First-principles data

[PBEsol] Ir5RhCo8 [#5]: mean distance from Ir to its 12 nearest neighbours = 2.601 Å, mean distance from Rh to its 12 nearest neighbours = 2.574 Å
[PBEsol] Fe5NiIr5Ga [P1] (remark: not the ground state): mean distance from Ir to its 12 nearest neighbours = 2.613 Å
[PBEsol] RhCo3Ir5 [Imm2] (remark: doubtful): mean distance from Ir to its 12 nearest neighbours = 2.629 Å